Relaxed structures from a DFT study of CCHCHCHCHCC adsorbed on Al/Cu-terminated θ-CuAl2(101)

They can include metastable forms and reference structures, such as a clean host or a free molecule. Learned potentials proposed many of the starting structures, and made any amorphous part.

A slab (Al48C7Cu24H4), relaxed in rev-vdW-DF2 with the first 30 atoms held:
83
Lattice="12.0884 0 0 -3.0221 11.6434 0 0 0 25" pbc="T T F"
Al 3.979 2.763 6
Al 10.023 2.763 6
Al 0.957 6.644 6
Al 7.001 6.644 6
Al -2.065 10.525 6
Al 3.979 10.525 6
Cu 0 1.254 6.348
Cu 6.044 1.254 6.348
Cu 3.022 5.135 6.348
Cu 9.066 5.135 6.348
Cu 0 9.016 6.348
Cu 6.044 9.016 6.348
Al 0.957 3.626 6.696
Al 7.001 3.626 6.696
Al 3.979 7.507 6.696
Al 10.023 7.507 6.696
Al 0.957 11.388 6.696
Al 7.001 11.388 6.696
Al 2.065 1.235 7.896
Al 8.11 1.235 7.896
Al -0.957 5.116 7.896
Al 5.088 5.116 7.896
Al 2.065 8.997 7.896
Al 8.11 8.997 7.896
Cu 3.022 3.607 8.244
Cu 9.066 3.607 8.244
Cu 0 7.488 8.244
Cu 6.044 7.488 8.244
Cu 3.022 11.369 8.244
Cu 9.066 11.369 8.244
Al 5.057 2.084 8.576
Al 11.137 2.109 8.584
Al 2.045 5.957 8.601
Al 8.115 5.976 8.647
Al 5.074 9.839 8.582
Al -0.974 9.85 8.561
Al 6.986 3.57 9.724
Al 3.991 7.448 9.747
Al 0.97 11.339 9.74
Al 6.983 11.363 9.694
Al 0.983 3.571 9.828
Al 10.071 7.474 9.811
Cu 3.011 2.048 10.13
Cu 9.046 2.053 10.128
Cu 3.017 9.815 10.134
Cu 9.047 9.814 10.145
Cu -0.004 5.904 10.154
Cu 6.041 5.946 10.193
Al 0.997 0.494 10.444
Al 6.973 0.542 10.491
Al 10.041 4.354 10.496
Al 1.008 8.201 10.52
Al 6.985 8.312 10.464
Al 3.817 4.429 10.603
Al -0.908 9.82 11.517
Al 11.087 1.892 11.625
Al 5.008 2.005 11.66
Al 5.069 9.811 11.664
Al 8.005 5.678 11.816
Al 1.929 6.003 11.921
Cu 3.087 0.406 12.018
Cu 9.007 0.482 12.02
Cu 5.947 4.283 12.016
Cu 3.103 8.251 12.029
Cu 0.014 4.121 12.131
Cu 9.1 8.412 12.077
Al 7.704 2.603 12.313
Al -1.243 6.308 12.331
Al 1.723 10.309 12.344
Al 7.752 10.512 12.261
Al 1.662 2.351 12.384
Al 4.683 6.437 12.356
C 9.103 6.691 13.125
C 0.487 5.671 13.338
C 8.687 7.547 14.164
C -0.038 6.312 14.329
H 7.603 7.73 14.253
C 9.417 8.122 15.253
C -0.386 6.931 15.485
C -1.435 7.832 15.806
H 8.831 8.841 15.832
H 0.285 6.686 16.319
H -1.263 8.34 16.761

A slab (Al48C7Cu24H4), relaxed in rev-vdW-DF2 with the first 30 atoms held:
83
Lattice="12.0884 0 0 -3.0221 11.6434 0 0 0 25" pbc="T T F"
Al 3.979 2.763 6
Al 10.023 2.763 6
Al 0.957 6.644 6
Al 7.001 6.644 6
Al -2.065 10.525 6
Al 3.979 10.525 6
Cu 0 1.254 6.348
Cu 6.044 1.254 6.348
Cu 3.022 5.135 6.348
Cu 9.066 5.135 6.348
Cu 0 9.016 6.348
Cu 6.044 9.016 6.348
Al 0.957 3.626 6.696
Al 7.001 3.626 6.696
Al 3.979 7.507 6.696
Al 10.023 7.507 6.696
Al 0.957 11.388 6.696
Al 7.001 11.388 6.696
Al 2.065 1.235 7.896
Al 8.11 1.235 7.896
Al -0.957 5.116 7.896
Al 5.088 5.116 7.896
Al 2.065 8.997 7.896
Al 8.11 8.997 7.896
Cu 3.022 3.607 8.244
Cu 9.066 3.607 8.244
Cu 0 7.488 8.244
Cu 6.044 7.488 8.244
Cu 3.022 11.369 8.244
Cu 9.066 11.369 8.244
Al 5.02 2.071 8.614
Al 11.108 2.09 8.567
Al 2.056 5.963 8.595
Al 8.092 5.984 8.566
Al -0.974 9.837 8.568
Al 5.065 9.84 8.593
Al 6.994 3.574 9.747
Al 10.037 7.442 9.725
Al 3.99 7.451 9.741
Al 0.977 11.307 9.722
Al 6.976 11.319 9.731
Al 0.93 3.583 9.786
Cu 9.013 2.047 10.127
Cu 6.064 5.935 10.112
Cu 9.056 9.777 10.095
Cu 2.918 2.052 10.22
Cu 0.033 5.942 10.164
Cu 3.019 9.802 10.161
Al 6.938 0.508 10.496
Al 3.993 4.447 10.459
Al 10.006 4.474 10.503
Al 1.034 8.202 10.518
Al 6.989 8.306 10.507
Al 0.952 0.443 10.55
Al -0.956 9.673 11.614
Al 5.029 2.058 11.656
Al 10.911 2.182 11.675
Al 8.052 5.948 11.662
Al 5.098 9.769 11.708
Al 2.072 5.934 11.833
Cu 3.168 0.352 11.981
Cu 8.981 0.42 11.998
Cu 6.068 4.346 12.015
Cu 3.11 8.195 12.045
Cu 9.037 8.271 12.032
Cu -0.091 4.393 12.088
Al -1.362 6.548 12.308
Al 4.87 6.548 12.319
Al 7.99 10.574 12.291
C -0.051 0.67 12.365
Al 7.687 2.536 12.363
Al 1.952 2.705 12.424
Al 1.695 10.202 12.385
C 1.724 4.503 13.171
C 0.588 1.521 13.31
C 1.637 4.677 14.566
C 0.33 1.562 14.69
H 1.851 5.69 14.949
H 11.782 0.753 15.082
C 0.741 2.498 15.649
C 1.309 3.785 15.608
H 1.412 4.233 16.601
H 0.483 2.194 16.669

A slab (Al48C7Cu24H4), relaxed in rev-vdW-DF2 with the first 30 atoms held:
83
Lattice="12.0884 0 0 -3.0221 11.6434 0 0 0 25" pbc="T T F"
Al 3.979 2.763 6
Al 10.023 2.763 6
Al 0.957 6.644 6
Al 7.001 6.644 6
Al -2.065 10.525 6
Al 3.979 10.525 6
Cu 0 1.254 6.348
Cu 6.044 1.254 6.348
Cu 3.022 5.135 6.348
Cu 9.066 5.135 6.348
Cu 0 9.016 6.348
Cu 6.044 9.016 6.348
Al 0.957 3.626 6.696
Al 7.001 3.626 6.696
Al 3.979 7.507 6.696
Al 10.023 7.507 6.696
Al 0.957 11.388 6.696
Al 7.001 11.388 6.696
Al 2.065 1.235 7.896
Al 8.11 1.235 7.896
Al -0.957 5.116 7.896
Al 5.088 5.116 7.896
Al 2.065 8.997 7.896
Al 8.11 8.997 7.896
Cu 3.022 3.607 8.244
Cu 9.066 3.607 8.244
Cu 0 7.488 8.244
Cu 6.044 7.488 8.244
Cu 3.022 11.369 8.244
Cu 9.066 11.369 8.244
Al 5.065 2.066 8.615
Al 11.087 2.074 8.596
Al 2.056 5.963 8.587
Al 8.101 5.97 8.585
Al -0.967 9.857 8.588
Al 5.074 9.856 8.596
Al 0.949 3.548 9.732
Al 7.002 3.59 9.722
Al 3.996 7.438 9.738
Al 10.032 7.454 9.74
Al 0.96 11.336 9.803
Al 7.001 11.346 9.806
Cu -0.011 5.926 10.114
Cu 6.04 5.915 10.146
Cu 3.004 9.815 10.144
Cu 9.051 9.819 10.142
Cu 2.995 2.023 10.158
Cu 8.984 2.032 10.153
Al 4.074 4.318 10.495
Al 10.029 4.367 10.5
Al 0.97 8.248 10.468
Al 7.031 8.237 10.471
Al 0.861 0.578 10.598
Al 6.814 0.607 10.663
Al 2.025 5.902 11.649
Al -1.001 9.735 11.601
Al 5.041 9.711 11.591
Al 10.988 2.095 11.749
Al 8.088 5.885 11.677
Cu 0.027 4.342 11.985
Cu 3.05 8.155 12.01
Cu 9.102 8.172 12.018
Cu 8.996 0.347 12.083
Cu 3.006 0.367 12.089
Cu 6.119 4.361 12.063
Al 4.932 2.169 12.197
Al 2.139 3.181 12.299
Al -1.32 6.417 12.332
Al 4.739 6.433 12.35
Al 7.984 2.867 12.355
Al 1.624 10.163 12.358
Al 7.663 10.17 12.361
C 3.299 1.987 13.362
C 9.314 1.903 13.461
H 0.635 1.712 13.561
C 10.273 1.737 14.288
C 3.018 1.328 14.578
C 0.561 1.501 14.635
H 3.864 0.853 15.099
C 11.335 1.491 15.125
C 1.773 1.219 15.251
H 11.128 1.275 16.178
H 1.782 0.841 16.278

A slab (Al48C7Cu24H4), relaxed in rev-vdW-DF2 with the first 30 atoms held:
83
Lattice="12.0884 0 0 -3.0221 11.6434 0 0 0 25" pbc="T T F"
Al 3.979 2.763 6
Al 10.023 2.763 6
Al 0.957 6.644 6
Al 7.001 6.644 6
Al -2.065 10.525 6
Al 3.979 10.525 6
Cu 0 1.254 6.348
Cu 6.044 1.254 6.348
Cu 3.022 5.135 6.348
Cu 9.066 5.135 6.348
Cu 0 9.016 6.348
Cu 6.044 9.016 6.348
Al 0.957 3.626 6.696
Al 7.001 3.626 6.696
Al 3.979 7.507 6.696
Al 10.023 7.507 6.696
Al 0.957 11.388 6.696
Al 7.001 11.388 6.696
Al 2.065 1.235 7.896
Al 8.11 1.235 7.896
Al -0.957 5.116 7.896
Al 5.088 5.116 7.896
Al 2.065 8.997 7.896
Al 8.11 8.997 7.896
Cu 3.022 3.607 8.244
Cu 9.066 3.607 8.244
Cu 0 7.488 8.244
Cu 6.044 7.488 8.244
Cu 3.022 11.369 8.244
Cu 9.066 11.369 8.244
Al 5.083 2.07 8.58
Al 11.12 2.079 8.595
Al 2.056 5.97 8.573
Al 8.055 5.959 8.607
Al 5.078 9.845 8.588
Al -0.986 9.856 8.6
Al 0.947 3.54 9.742
Al 7.021 3.563 9.738
Al 7.01 11.347 9.742
Al 3.973 7.47 9.819
Al 10.011 7.459 9.76
Al 0.964 11.325 9.758
Cu 3.028 2.01 10.107
Cu -0.041 5.917 10.119
Cu 3.023 9.848 10.113
Cu 9.028 9.817 10.141
Cu 9.077 2.075 10.153
Cu 5.973 5.94 10.211
Al 0.994 0.518 10.528
Al 7.101 0.486 10.467
Al 3.994 4.327 10.498
Al 9.963 4.415 10.499
Al 0.86 8.395 10.452
Al 6.859 8.37 10.591
Al 5.094 1.934 11.626
Al 1.917 6.008 11.625
Al 11.203 2.035 11.682
Al 8.048 5.95 11.665
Al -1.003 9.843 11.747
Cu 2.817 8.224 11.917
Al 5.004 9.98 11.936
Cu 9.204 0.526 12.037
Cu -0.061 4.329 11.996
Cu 6.138 4.269 12.01
Cu 9.078 8.234 12.026
Cu 3.068 0.466 12.054
Al 1.954 2.792 12.31
Al 7.82 10.407 12.331
Al 7.758 2.512 12.376
C 3.051 4.482 12.381
Al -1.376 6.43 12.356
Al 5.009 6.782 12.423
Al 2.072 10.762 12.408
C 3.822 5.303 13.192
C 3.518 9.654 13.249
C 3.523 8.481 14.005
C 4.786 7.688 14.305
C 3.983 5.371 14.62
H 2.633 8.148 14.561
H 5.583 8.353 14.668
C 4.575 6.49 15.143
H 3.696 4.523 15.255
H 4.883 6.504 16.195

A slab (Al48C7Cu24H4), relaxed in rev-vdW-DF2 with the first 30 atoms held:
83
Lattice="12.0884 0 0 -3.0221 11.6434 0 0 0 25" pbc="T T F"
Al 3.979 2.763 6
Al 10.023 2.763 6
Al 0.957 6.644 6
Al 7.001 6.644 6
Al -2.065 10.525 6
Al 3.979 10.525 6
Cu 0 1.254 6.348
Cu 6.044 1.254 6.348
Cu 3.022 5.135 6.348
Cu 9.066 5.135 6.348
Cu 0 9.016 6.348
Cu 6.044 9.016 6.348
Al 0.957 3.626 6.696
Al 7.001 3.626 6.696
Al 3.979 7.507 6.696
Al 10.023 7.507 6.696
Al 0.957 11.388 6.696
Al 7.001 11.388 6.696
Al 2.065 1.235 7.896
Al 8.11 1.235 7.896
Al -0.957 5.116 7.896
Al 5.088 5.116 7.896
Al 2.065 8.997 7.896
Al 8.11 8.997 7.896
Cu 3.022 3.607 8.244
Cu 9.066 3.607 8.244
Cu 0 7.488 8.244
Cu 6.044 7.488 8.244
Cu 3.022 11.369 8.244
Cu 9.066 11.369 8.244
Al 5.064 2.071 8.592
Al 11.087 2.08 8.591
Al 2.055 5.964 8.62
Al 8.076 5.962 8.586
Al -0.981 9.84 8.584
Al 5.068 9.848 8.589
Al 0.949 3.561 9.732
Al 7.007 3.573 9.723
Al 10.041 7.46 9.727
Al 0.949 11.333 9.727
Al 3.994 7.476 9.753
Al 6.993 11.36 9.773
Cu 2.975 2.024 10.116
Cu 2.994 9.805 10.148
Cu 9.03 9.808 10.145
Cu 9.029 2.08 10.184
Cu 0.014 5.948 10.175
Cu 6.021 5.94 10.209
Al 0.908 0.521 10.51
Al 7.015 0.501 10.488
Al 3.921 4.404 10.456
Al 10.039 4.391 10.505
Al 7.008 8.242 10.524
Al 0.933 8.305 10.469
Al 5.003 1.883 11.618
Al 8.131 5.867 11.622
Al 5.059 9.822 11.617
Al 11.068 2.017 11.698
Al 2.035 5.823 11.735
Al -1.008 9.776 11.66
Cu 5.865 4.152 11.905
Cu 2.955 0.442 12.018
Cu 0.002 4.312 12.027
Cu 9.097 8.198 12.022
Cu 9.066 0.46 12.073
Cu 2.978 8.327 12.069
Al 1.695 2.586 12.319
Al -1.298 6.472 12.322
Al 7.748 10.344 12.335
Al 1.68 10.439 12.319
Al 7.807 2.598 12.363
Al 5.165 6.827 12.392
C 3.314 6.604 13.089
C 7.475 4.396 13.25
C 6.962 5.428 13.789
C 6.316 6.648 14.147
H 7.063 7.467 14.216
C 3.091 6.636 14.454
H 2.06 6.641 14.839
C 5.455 6.598 15.386
C 4.102 6.607 15.49
H 6.019 6.586 16.326
H 3.708 6.595 16.512
